ScMg2Si2 (scandium magnesium silicide) (P6_3/mmc)
functional: r²SCAN
cell volume per atom: 21.0 Å3/atom

ordered Rb3AsTe0.5Se1.5S2 (P2_1/m)
functional: HSE06
cell volume per atom: 35.6 Å3/atom